DFT results

Tricarbonyl(trimethylenemethane)ruthenium adsorbed on a full inhibitor layer of 1,2,4-triazole (bound by triazole + OH* → C2H2N3* + H2O; 3.4 per nm²) on a-SiO2 (4.1 OH/nm²) (surface cell area 1.45 nm²) was studied in r2SCAN+rVV10 (remark: one patch of a glass that a learned potential made; the slab has a lower form), where its nearest-neighbor distance from the molecule's H to inhibitor N equals 2.63 angstrom, its precursor Ru height relative to the top of the undisturbed layer (highest heavy atom) equals 0.8 angstrom and its total Bader charge of the adsorbed molecule equals -0.01 e.
Dicarbonyl(cyclopentadienyl)(ethyl)ruthenium adsorbed on a full inhibitor layer of bis(dimethylamino)dimethylsilane (bound by SiMe2(NMe2)2 → SiC6H17N2* + ½ H2; 1.9 per nm²) on bare (0001) face of ruthenium (surface cell area 1.57 nm²) was studied in r2SCAN+rVV10, where its nearest-neighbor distance from the molecule's H to inhibitor N equals 2.56 angstrom, its precursor Ru height relative to the top of the undisturbed layer (highest heavy atom) equals 1.5 angstrom and its total Bader charge of the adsorbed molecule equals -0.02 e.